Calculated properties

Ba2NbO(PO4)2F (P2_1) was studied in HSE06, where its calculated least direct gap equals 4.83 eV and its calculated band gap with spin-orbit coupling equals 4.82 eV.

Ra2WO5 (P1) was studied in HSE06, where its calculated least direct gap equals 4.14 eV, its calculated band gap with spin-orbit coupling equals 3.97 eV, its density equals 6.99 g/cm³ and its energy above competing phases equals 83 meV/atom.

Within r²SCAN+rVV10, Na2ZnI4 (Pnma) is found to have a calculated least direct gap of 3.85 eV.

Within HSE06, CuHg2AlS4 (I-4) is found to have a calculated least direct gap of 1.34 eV and a calculated band gap with spin-orbit coupling of 1.33 eV.